α-Al2O3 (R-3c), interstitial Pt, in its lowest form at each charge
functional: DD-r²SCAN
remark: the supercell may bias an open shell's anisotropy; not checked against measurements
rate of change of the formation energy with equibiaxial tensile strain in (001), charge +1, Fermi level at the top of the valence band: -413 meV/%
minimum ∂E_form/∂ε over orientations, uniaxial tension along [100] with lateral relaxation, charge state +1, Fermi level at Ev: -158 meV/%
max. dE_f/dε over orientations (uniaxial stress ∥ [100], tensile ε > 0, q = +1, EF = E_VBM): -132 meV/%

InGaZnO₄ (P2/m), Sn-F pair (Sn(Ga)–Fᵢ), cation-ordered structure, lowest-energy configuration for each charge state
functional: r2SCAN
remark: the supercell may bias an open shell's anisotropy; not checked against measurements
rate of change of the formation energy with equibiaxial tensile strain in (001), charge +1, Fermi level at the top of the valence band: -157 meV/%
formation energy change per unit tensile strain under [100] uniaxial stress, q = +1, EF at the valence band maximum: -53 meV/%

alpha-quartz SiO₂ (P3₂21), B-C pair (B(Si)–C(O)), charge-state-specific ground-state geometry
functional: HSE06
remark: the supercell may bias an open shell's anisotropy; not checked against measurements
rate of change of the formation energy with equibiaxial tensile strain in (001), charge -1, Fermi level at the top of the valence band: -4 meV/%
minimum ∂E_form/∂ε over orientations, uniaxial tension along [100] with lateral relaxation, charge state -1, Fermi level at Ev: -20 meV/%
max. dE_f/dε over orientations (uniaxial stress ∥ [100], tensile ε > 0, q = -1, EF = E_VBM): 17 meV/%

monoclinic ZrO2 (P21/c), Fe on Zr's site, in its lowest form at each charge
functional: DD-r²SCAN
remark: the supercell may bias an open shell's anisotropy; not checked against measurements
rate of change of the formation energy with equibiaxial tensile strain in (001), charge -2, Fermi level at the top of the valence band: -78 meV/%
formation energy change per unit tensile strain under [100] uniaxial stress, q = -2, EF at the valence band maximum: -96 meV/%

β-Si₃N₄, substitutional vanadium impurity at the Si site, charge-state-specific ground-state geometry
functional: DD-r²SCAN
remark: the supercell may bias an open shell's anisotropy; not checked against measurements
rate of change of formation energy with (001) in-plane biaxial tensile strain at charge 0: -113 meV/%
rate of change of the formation energy with uniaxial-stress tensile strain along [100], q = 0, lowest value over orientations: -47 meV/%
maximum ∂E_form/∂ε over orientations, uniaxial tension along [100] with lateral relaxation, charge state 0: -18 meV/%

HfO₂ (Pca2₁), Mg-N pair (Mg(Hf)–N(O)), charge-state-specific ground-state geometry
functional: r2SCAN
remark: the supercell may bias an open shell's anisotropy; not checked against measurements
rate of change of the formation energy with equibiaxial tensile strain in (001), charge +2, Fermi level at the top of the valence band: -46 meV/%
formation energy change per unit tensile strain under [100] uniaxial stress, q = +2, EF at the valence band maximum: -9 meV/%

monoclinic Ga₂O₃, interstitial N (Nᵢ), charge-state-specific ground-state geometry
functional: r2SCAN
remark: the supercell may bias an open shell's anisotropy; not checked against measurements
rate of change of formation energy with (001) in-plane biaxial tensile strain at charge 0: -157 meV/%
strain derivative of the defect formation energy under uniaxial tension along [100], charge state 0: -12 meV/%

MgO, N-vacancy pair (N(O)–V(Mg)), charge-state-specific ground-state geometry
functional: r2SCAN
remark: the supercell may bias an open shell's anisotropy; not checked against measurements
lowest (most negative or least positive) strain derivative of the formation energy among defect orientations, (001) biaxial tension, charge state +1, Fermi level at the valence band maximum: -135 meV/%
biaxial strain coefficient of the defect formation energy ((001) plane, tensile positive), highest value over all orientations, charge state +1, Fermi energy at the valence-band edge: -54 meV/%
minimum ∂E_form/∂ε over orientations, uniaxial tension along [110] with lateral relaxation, charge state +1, Fermi level at Ev: -64 meV/%
max. dE_f/dε over orientations (uniaxial stress ∥ [110], tensile ε > 0, q = +1, EF = E_VBM): 10 meV/%